crystal  symmetry  case  functional  remark  substitutional energy [eV]
Au-Cu-Sn-Bi compound AuCuSnBi  P3m1  antimony dopant on a tin site, 1 in every 9 substituted  PBE+D3  doubtful: it includes the strain energy of another functional's geometry  0.14
Mg5Se2Te3  C2/m  mercury dopant on a magnesium site (site 3 of 3), 1 in every 15 substituted  WC  doubtful: it includes the strain energy of another functional's geometry  2.07
Y2TaNbO8  C2  Br substituting for O (site 1 of 4), 1 in 16  DFT (r2SCAN)  -  5.67
cubic K2SiF6  -  rubidium dopant on a potassium site, 1 in every 8 substituted  DFT-LDA  -  0.05
Ta2Nb2C3 (tantalum niobium carbide)  R3m  hafnium dopant on a tantalum site (3-fold site), 1 in every 8 substituted  DFT (PBEsol)  -  -0.33
ZrWC (zirconium tungsten carbide)  P3m1  molybdenum dopant on a zirconium site, 1 in every 9 substituted  DFT (PBE)  -  0.80
SnTe2 (tin telluride)  Pa-3  bromine dopant on a tellurium site, 1 in every 16 substituted  DFT-LDA  doubtful: it includes the strain energy of another functional's geometry  -1.46
C15 NbCr2  -  titanium dopant on a niobium site, 1 in every 8 substituted  DFT (PBE)  -  -0.36
ScIn2AlO6  R3  Zn substituting for Al, 1 in 4  DFT (PBE)  -  5.84
CdSnO3 (cadmium tin oxide)  R32  antimony dopant on a tin site, 1 in every 6 substituted  DFT (r2SCAN)  doubtful: it includes the strain energy of another functional's geometry  1.16
InGaP2 (indium gallium phosphide)  P3m1  lead dopant on an indium site (site 3 of 3), 1 in every 9 substituted  optB86b-vdW  doubtful: it includes the strain energy of another functional's geometry  1.54
Pt-Zn-Al compound Pt3Zn3Al2  Pm  silicon dopant on an aluminum site (12-fold site), 1 in every 8 substituted  DFT-LDA  doubtful: it includes the strain energy of another functional's geometry  0.93
WMoSe2Te2  P-6m2  arsenic dopant on a selenium site, 1 in every 8 substituted  vdW-DF-cx  doubtful: it includes the strain energy of another functional's geometry  1.23
LiNbO3-type LiTaO3  -  manganese dopant on a lithium site, 1 in every 8 substituted  DFT (PBE)  -  3.25
Zr-Nb-Ga compound Zr3Nb2Ga3  P6_3/mcm  zinc dopant on a gallium site, 1 in every 12 substituted  DFT (PBEsol)  -  1.12
MgZn2Te3  P3m1  Se substituting for Te (next to 4 Zn), 1 in 12  PET-OMAD-S (machine-learned potential)  -  -0.32
InGa4YN6  P3m1  As substituting for N (site 3 of 6), 1 in 18  DFT (PBE)  doubtful: it includes the strain energy of another functional's geometry  0.71
GaAl  R-3m  Hg substituting for Ga, 1 in 25  DFT (PBEsol)  doubtful  0.28
cubic SrTiO3  Pm-3m  magnesium dopant on a strontium site, 1 in every 8 substituted  PET-MAD-S 1.6 (machine-learned potential)  -  3.45
CsO (cesium oxide)  Immm  sulfur dopant on an oxygen site, 1 in every 16 substituted  DFT (PBEsol)  -  0.08
4H-SiC  -  indium dopant on a silicon site (site 2 of 2), 1 in every 16 substituted  DFT (r2SCAN)  -  4.50
In2Al3P4As  R3m  magnesium dopant on an indium site (next to 4 P), 1 in every 8 substituted  DFT (PBE)  doubtful: it includes the strain energy of another functional's geometry  0.17
Rb2MnS2  Ibam  Bi substituting for Mn, 1 in 6  DFT (PBE)  not the ground state  1.87
Cu-Al compound CuAl3  P4/mmm  tin dopant on an aluminum site (next to 12 Al), 1 in every 24 substituted  DFT-LDA  doubtful: it includes the strain energy of another functional's geometry  0.69
chalcopyrite AgGaSe2  I-42d  lead dopant on a silver site, 1 in every 8 substituted  MACE-MPA-0 (machine-learned potential)  -  0.23
Ga3AsSb2  P3m1  magnesium dopant on a gallium site (next to 3 As and 1 Sb), 1 in every 12 substituted  PET-OMAD-S (machine-learned potential)  -  -0.20
IrPdGe  P4/nmm  Au substituting for Pd, 1 in 8  PET-OMat-S (machine-learned potential)  -  0.48
SrSnN2  P4/nmm  Nb substituting for Sn, 1 in 8  DFT (PBEsol)  doubtful: it includes the strain energy of another functional's geometry  -3.12
Zr2CN  Pmmm  boron dopant on a nitrogen site, +3% biaxial strain in the (100) plane (cubic {110}), 1 in 8 substituted  DFT (PBE)  doubtful: it includes the strain energy of another functional's geometry  2.68
HfSiS  P4/nmm  lead dopant on a hafnium site, -1% (001) epitaxial strain, dopant fraction 1/8  DFT-LDA  -  5.21
GeC7  P-43m  silicon dopant on a germanium site, 1 in every 8 substituted  DFT (PBE)  -  -2.24
Al2H3P3O9  P6_3/m  fluorine dopant on an oxygen site (2-fold site), 1 in every 18 substituted  DFT (r2SCAN)  doubtful: it includes the strain energy of another functional's geometry  2.08